First-principles data

compound; space group; system; method; result
NbWS4; #187; +2.25% [1-100]/[11-20] shear strain; DFT-PBE; average DOS within approximately ±0.2 eV of the Fermi level 0.419 states/eV per atom
GeSi2C2Sn; Cm; +1.5% biaxial strain in the (100) plane, other dimensions held; DFT-PBE; "average DOS within approximately ±0.2 eV of the Fermi level 0.089 states/eV per atom; strain-induced change in total energy 5.781 meV per atom; average of the two in-plane principal stresses (tension taken as positive) 4.044 GPa"
MoReS2Se2; -; sheet, +4.5% uniaxial strain in its plane, at right angles to a shortest lattice vector; rSCAN; average DOS within approximately ±0.2 eV of the Fermi level 0.493 states/eV per atom
VSi3C4; #156; -; DFT (LDA); "average DOS within approximately ±0.2 eV of the Fermi level 0.359 states/eV per atom; electron spin polarization in an energy window around EF -10.54 %; largest on-site spin moment 0.185 μ_B"